| Compound | Case | Theory | Remark | Adsorption energy relative to that on the clean surface (positive = destabilized) [eV] |
|---|---|---|---|---|
| adsorbed HCHO on Ru(0001) bearing 1.3 preadsorbed 1,1,1,5,5,5-hexafluoroacetylacetonate (hfac) groups per nm² | 1.59 nm² cell, hfac: hexafluoroacetylacetonate | rev-vdW-DF2 | this method missed its lab check on clean surfaces; the clean surface's cell may differ in width | -0.05 |
| N2H4 adsorbed on Mo(321) precovered with 1.2 PhEt per nm² | 1.67 nm² cell, PhEt: ethylbenzene | r2SCAN+rVV10//rev-vdW-DF2 | the same calculation in rev-vdW-DF2 missed its lab check on clean surfaces; the clean surface's cell may differ in width | 0.22 |
| RhH(PF3)4 on the (111) surface of rhodium precovered with 7.6 oxygen atoms per nm² | in-plane cell area 1.57 nm² | RPBE//rev-vdW-DF2 | the same calculation in rev-vdW-DF2 missed its lab check on clean surfaces; an adsorbed state may be short-lived; it may split as it lands; the layer has a lower arrangement that the search missed; the search may have missed a lower arrangement of the layer; it binds differently on the clean surface | -1.09 |